{"formula": "C19H14O3", "sg": "P-1", "xc": "r2SCAN+rVV10", "average QTAIM charge of C [e]": 0.14, "average QTAIM charge of H [e]": 0.07, "average QTAIM charge of O [e]": -1.19}
{"formula": "LaVSn", "sg": "P4/nmm", "xc": "r²SCAN", "average QTAIM charge of La [e]": 1.31, "average QTAIM charge of V [e]": 0.39, "average QTAIM charge of Sn [e]": -1.69}